monoclinic hafnium dioxide, In(Hf)-F(O) pair, charge -1, spin 1/2, on the O site with 3 Hf at a mean 2.08 Å, about C1 symmetry, nucleus: O with 3 Hf at 2.11 to 2.20 Å and 1 In at 2.29 Å, 2.29 Å from the atom with the most spin | HSE (remark: this charge is never the stable one) | ¹⁷O principal hyperfine coupling constant (smallest in magnitude) -41.0 MHz | ¹⁷O A-tensor eigenvalue of intermediate magnitude -41.3 MHz | ¹⁷O A-tensor eigenvalue of largest magnitude -50.6 MHz | core spin-polarisation contribution to A_iso(¹⁷O) 1.56 MHz
rutile titania, Os(Ti), charge +1, spin 3/2, about D2h symmetry, nucleus: O with 3 Ti at 1.89 to 2.01 Å, 4.61 Å from the atom with the most spin, mean of 4 alike | HSE | ¹⁷O principal hyperfine coupling constant (smallest in magnitude) 0.01 MHz | ¹⁷O A-tensor eigenvalue of intermediate magnitude -0.11 MHz | ¹⁷O A-tensor eigenvalue of largest magnitude -0.64 MHz | core spin-polarisation contribution to A_iso(¹⁷O) 0.08 MHz
cubic yttrium(III) oxide, Va(O)-Zr(Y) pair, charge 0, spin 1/2, on the Y site with 6 O at a mean 2.28 Å, about C1 symmetry, nucleus: O with 4 Y at 2.26 to 2.31 Å, 5.73 Å from the atom with the most spin | HSE | ¹⁷O principal hyperfine coupling constant (smallest in magnitude) -6.25 MHz | ¹⁷O A-tensor eigenvalue of intermediate magnitude -6.48 MHz | ¹⁷O A-tensor eigenvalue of largest magnitude -10.6 MHz | core spin-polarisation contribution to A_iso(¹⁷O) 0.89 MHz
rutile stannic oxide (No. 136), Zn(Sn)-N(O) pair, charge -2, spin 1/2, about C2v symmetry, nucleus: O with 3 Sn at 2.06 to 2.09 Å, 2.96 Å from the atom with the most spin, mean of 4 alike | HSE | ¹⁷O principal hyperfine coupling constant (smallest in magnitude) -0.79 MHz | ¹⁷O A-tensor eigenvalue of intermediate magnitude -1.05 MHz | ¹⁷O A-tensor eigenvalue of largest magnitude -7.28 MHz | core spin-polarisation contribution to A_iso(¹⁷O) 1.33 MHz
alpha-quartz silicon dioxide (No. 154), Cu(i)-Hf(Si) pair, charge +2, spin 1/2, about C1 symmetry, nucleus: O with 1 Si at 1.67 Å, 1 Cu at 1.89 Å and 1 Hf at 2.02 Å, 1.89 Å from the atom with the most spin | HSE | ¹⁷O principal hyperfine coupling constant (smallest in magnitude) -17.4 MHz | ¹⁷O A-tensor eigenvalue of intermediate magnitude -17.5 MHz | ¹⁷O A-tensor eigenvalue of largest magnitude -54.3 MHz | core spin-polarisation contribution to A_iso(¹⁷O) 9.03 MHz
monoclinic zirconium oxide (No. 14), Nb(Zr)-N(O) pair, charge +1, spin 1/2, on the O site with 3 Zr at a mean 2.09 Å, about C1 symmetry, nucleus: O with 3 Zr at 2.03 to 2.18 Å, 2.81 Å from the atom with the most spin | HSE (remark: this charge is never the stable one) | ¹⁷O principal hyperfine coupling constant (smallest in magnitude) -4.02 MHz | ¹⁷O A-tensor eigenvalue of intermediate magnitude -4.32 MHz | ¹⁷O A-tensor eigenvalue of largest magnitude -18.7 MHz | core spin-polarisation contribution to A_iso(¹⁷O) 3.93 MHz
monoclinic gallia, N(O)-Cl(O) pair, charge +1, spin 1/2, on the O site with 3 Ga at a mean 1.91 Å and the O site with 3 Ga at a mean 1.87 Å, about C1 symmetry, nucleus: O with 3 Ga at 1.84 to 1.97 Å, 2.67 Å from the atom with the most spin | HSE | ¹⁷O principal hyperfine coupling constant (smallest in magnitude) -12.2 MHz | ¹⁷O A-tensor eigenvalue of intermediate magnitude -12.3 MHz | ¹⁷O A-tensor eigenvalue of largest magnitude -41.1 MHz | core spin-polarisation contribution to A_iso(¹⁷O) 7.81 MHz
alpha-aluminium oxide, Zn(Al)-Ga(Al) pair, charge 0, spin 1/2, about C1 symmetry, nucleus: O with 4 Al at 1.87 to 2.01 Å, 2.52 Å from the atom with the most spin | HSE (remark: HSE06, which gave the structure, may spread the hole too far) | ¹⁷O principal hyperfine coupling constant (smallest in magnitude) 4.10 MHz | ¹⁷O A-tensor eigenvalue of intermediate magnitude 4.18 MHz | ¹⁷O A-tensor eigenvalue of largest magnitude -52.5 MHz | core spin-polarisation contribution to A_iso(¹⁷O) 15.7 MHz
ordered Hf0.5Zr0.5O2 (No. 7), Rh(Hf), polar orthorhombic phase, Hf and Zr in alternate (001) planes, charge 0, spin 1/2, about C1 symmetry, nucleus: O with 1 Hf at 2.02 Å and 2 Zr at 2.02 to 2.13 Å, 2.81 Å from the atom with the most spin | HSE | ¹⁷O principal hyperfine coupling constant (smallest in magnitude) -4.21 MHz | ¹⁷O A-tensor eigenvalue of intermediate magnitude -4.39 MHz | ¹⁷O A-tensor eigenvalue of largest magnitude -12.1 MHz | core spin-polarisation contribution to A_iso(¹⁷O) 1.82 MHz
alpha-quartz germanium oxide, Y(Ge)-F(O) pair, charge -1, spin 1/2, about C1 symmetry, nucleus: O with 2 Ge at 1.74 to 1.77 Å, 3.41 Å from the atom with the most spin | HSE (remark: this charge is never the stable one) | ¹⁷O principal hyperfine coupling constant (smallest in magnitude) -12.3 MHz | ¹⁷O A-tensor eigenvalue of intermediate magnitude -12.3 MHz | ¹⁷O A-tensor eigenvalue of largest magnitude -15.0 MHz | core spin-polarisation contribution to A_iso(¹⁷O) 0.32 MHz
zircon-type hafnium orthosilicate, Va(O)-Ti(Hf) pair, charge +1, spin 1/2, about Cs symmetry, nucleus: O with 1 Si at 1.62 Å, 1 Hf at 2.09 Å and 1 Ti at 2.16 Å, 2.16 Å from the atom with the most spin, mean of 2 alike | HSE | ¹⁷O principal hyperfine coupling constant (smallest in magnitude) -1.84 MHz | ¹⁷O A-tensor eigenvalue of intermediate magnitude 2.50 MHz | ¹⁷O A-tensor eigenvalue of largest magnitude 3.46 MHz | core spin-polarisation contribution to A_iso(¹⁷O) 0.14 MHz
B1 magnesia, F(O)-F(O) pair, charge +1, spin 1/2, about D2h symmetry, nucleus: O with 6 Mg at 2.10 Å, 4.77 Å from the atom with the most spin, mean of 2 alike | HSE (remark: this charge is never the stable one) | ¹⁷O principal hyperfine coupling constant (smallest in magnitude) -13.4 MHz | ¹⁷O A-tensor eigenvalue of intermediate magnitude -13.4 MHz | ¹⁷O A-tensor eigenvalue of largest magnitude -14.2 MHz | core spin-polarisation contribution to A_iso(¹⁷O) -0.15 MHz
tetragonal SrTiO3 (I4/mcm), Pd on Ti's site, charge -1, spin 1/2, about C1 symmetry, nucleus: O with 1 Ti at 1.89 Å, 1 Pd at 2.00 Å and 4 Sr at 2.63 to 2.89 Å, 2.0 Å from the atom with the most spin | HSE (remark: some of the distortion may be the host's own) | ¹⁷O principal hyperfine coupling constant (smallest in magnitude) -13.8 MHz | ¹⁷O A-tensor eigenvalue of intermediate magnitude -13.9 MHz | ¹⁷O A-tensor eigenvalue of largest magnitude -22.0 MHz | core spin-polarisation contribution to A_iso(¹⁷O) 1.57 MHz
diamond-cubic Ge (Fd-3m), S on Ge's site next to interstitial O, at the measured lattice, charge +1, spin 1/2, about C1 symmetry, nucleus: O with 2 Ge at 1.76 to 1.80 Å, part of the defect, 3.68 Å from the atom with the most spin | HSE | ¹⁷O principal hyperfine coupling constant (smallest in magnitude) -1.02 MHz | ¹⁷O A-tensor eigenvalue of intermediate magnitude -1.18 MHz | ¹⁷O A-tensor eigenvalue of largest magnitude -2.68 MHz | core spin-polarisation contribution to A_iso(¹⁷O) 0.29 MHz